[GGA-PBEsol] ordered PbTe₀.₅S₀.₅ (space group No. 123): volume = 29.8 Å³/atom
[GGA-PBE] ordered Ge₁.₅Si₁.₅N₄ (space group No. 6), neutral germanium-site vacancy (site 1 of 3), periodic cell with 28 atoms: net spin moment of the cell = 4 μB
[r2SCAN meta-GGA] Si2GeN4 (space group P1), Sb substituting for Ge (site 2 of 4), 1 in 4 (remark: doubtful: it includes the strain energy of another functional's geometry): substitution energy = 4.06 eV
[r2SCAN meta-GGA] In₅AlP₄As₂ (space group No. 156), neutral aluminum on the indium site (site 4 of 5), 36-atom supercell, referenced to the pure elements (remark: doubtful): formation energy = -0.67 eV
[PW91] SnSi2 (space group P3m1), (11-20) surface, 4.1 Å film, hydrogen-capped: electron affinity = 3.10 eV
[GGA-PBE] CuP₂ (copper diphosphide) (space group No. 14), (001) facet, 13.9 Å thick: ionization potential = 5.26 eV
[PBE+D2] ordered InAl₀.₅Ga₀.₅S₃ (space group No. 146): electron effective mass = 0.11 m_e
[GGA-PBE] Hf₃N₂ (space group No. 160), (112̄0) facet, 6.4 Å thick: work function = 3.57 eV